Simulation summary

formula	symmetry	case	method	remark	result
gaseous HI	-	name: hydrogen iodide	ωB97M-V without VV10//ωB97X-D3(BJ)	-	μ_tot 0.46 D
K + Ba system (two neutral atoms in free space)	-	lowest electronic state found, relative to the separate atoms	scalar-relativistic LDA	not checked against measurements	potential energy of interaction with the atoms 0.25 Å apart 10752.3 eV; potential energy of interaction with the atoms 0.3 Å apart 6959.9 eV; potential energy of interaction with the atoms 0.35 Å apart 4694.8 eV; potential energy of interaction with the atoms 0.4 Å apart 3303.3 eV; potential energy of interaction with the atoms 0.45 Å apart 2409.1 eV; potential energy of interaction with the atoms 0.5 Å apart 1796.5 eV
InGaZnO4 (amorphous, low density, 4.75 g/cm³)	-	O atom (bonded to 1 In and 2 Zn; to 2 In and 2 Zn without the defect; 3.48 Å from the defect) at an O vacancy (charge 0; the missing O was bonded to 2 In and 1 Zn; nearest metals In at 1.8 Å, Zn at 2.2 Å, In at 2.5 Å, Ga at 3.3 Å and In at 3.6 Å)	r2SCAN	such values missed their lab check; a learned potential made the glass; includes a lasting rearrangement of the glass	nuclear quadrupole coupling constant C_Q of ¹⁷O 5.03 MHz; electric field gradient asymmetry parameter 0.21
gas-phase oxidative-addition pathway from Ru(C6H6) + NH3 to RuH(C6H6)(NH2)	-	-	ωB97X-D3(BJ)	-	Hirshfeld charge on Ru in the product 0.30 e
gas-phase reaction BMe2(NiPr2) → BMe2(NHiPr) + propene	-	-	transition-state theory on ωB97M-V//PBE0-D3(BJ)	not checked against measurements	log10 k∞ (s⁻¹) at 200 °C -23.3; log10 k∞ (s⁻¹) at 300 °C -16.7; log10 k∞ (s⁻¹) at 400 °C -12.1
clean TiN(100)	-	reaction acetone → C3H6O* (in which its C bonds to the surface's N), 1.16 nm² cell, gas at 10 Pa	transition-state theory on optB88-vdW//r²SCAN+rVV10	r2SCAN+rVV10 missed its lab check on sticking probabilities; with estimated vibrations	log10(k/s⁻¹) from the adsorbed state at 250 °C 8.2
Cl + Ga system (two neutral atoms in free space)	-	lowest electronic state found, classical scattering by the repulsive part of the potential, Ga striking Cl at rest, by laboratory energy	scalar-relativistic r²SCAN	not checked against measurements	stopping cross section due to elastic nuclear collisions at 297 eV 443 eV Å²; stopping cross section due to elastic nuclear collisions at 890 eV 772 eV Å²; stopping cross section due to elastic nuclear collisions at 2967 eV 1340 eV Å²; stopping cross section due to elastic nuclear collisions at 8900 eV 1920 eV Å²
Al	Fm-3m	Mo-N pair (Mo on Al's site and interstitial N), 108-site supercell, 3.50 Å apart, sharing 2 host neighbours, N beside 4 Al	PBEsol on rescaled r²SCAN geometries	not checked against measurements; takes r2SCAN's k-mesh correction, which is too large for this functional; the interaction reaches far, so further shells and periodic images may matter; may not be converged with the k-mesh	pair binding energy (positive when binding is favorable) -0.067 eV